Calculated properties

Crystal; Symmetry; Theory; net magnetization [μB per atom]
monoclinic VSI; #11; r2SCAN+rVV10; 0.67